Computed values

Crystal  Case  Functional  Remark  ΔE_sub (Ru from Ru(s), Ti to Ti(s)) [eV]  Energy change on moving the impurity to this site from an equivalent site 4.5 Å below the surface [eV]
Ru in place of one Ti atom 4.2 Å below the Si-terminated C49-TiSi2(021) surface  axes a < c < b  RPBE on rescaled rev-vdW-DF2 geometries  the same calculation in rev-vdW-DF2 missed its lab check on pure metals; the real surface would probably be partly covered by its own adatoms  1.57  -0.06